DFT results

In2CS (space group I-42d, No. 122) was studied in WC, where its mean electron effective mass equals 0.06 m_e.
LuAg2 (space group P6/mmm, No. 191) was studied in HSE, where its elastic Debye temperature equals 173.3 K.
Within PET-OMat-S (machine-learned potential), CoIn8 (space group P-62m, No. 189) is found to have a lowest optical phonon at the zone centre (negative if imaginary) of 41.37 cm⁻¹.
Within SCAN, Hf2InC MAX phase is found to have a density of states within about 0.2 eV of the Fermi level of 0.234 states/eV per atom.
Within r2SCAN+rVV10, Ta2WN3 (space group P3, No. 143) (-3% biaxial strain in the (0001) plane) is found to have a density of states within about 0.4 eV of the Fermi level of 0.382 states/eV per atom.
Ni2Ru3 (space group Immm) was studied in r²SCAN, where its bulk modulus equals 286 GPa.
Co6AlGaSi4 (space group P6/mmm) was studied in r²SCAN, where its formation energy equals -0.35 eV/atom.
Within mBEEF, PtRe2Se2Te4 (space group P-6m2) is found to have a theoretical band gap of 0.00 eV.